Computed values

OH-terminated amorphous SiO$_2$ (4.1 OH nm⁻²), reaction O-H* + Ru(tmm)(CO)3 → O-Ru(CO)3(tmm·H)* (Ru(tmm)(CO)3 = tricarbonyl(trimethylenemethane)ruthenium) at a full inhibitor layer of butanoic acid (bound by nPrCOOH + OH* → C4H7O2* + H2O; 3.4 per nm²), less one molecule per cell,, A = 1.45 nm², P = 10 Pa; transition-state theory on r2SCAN+rVV10 (remark: not checked against measurements; an unconfirmed saddle; one patch of a glass that a learned potential made; the product can fall back, so it assumes a further step that takes 1 s; the slab has a lower form; with estimated vibrations); log10 of the net rate per site in s⁻¹ at 150 °C, for this reaction in the absence of competing ones: -7.2; log10 of the net rate per site in s⁻¹ at 250 °C, for this reaction in the absence of competing ones: -8.2; log10 of the net rate per site in s⁻¹ at 350 °C, for this reaction in the absence of competing ones: -9.2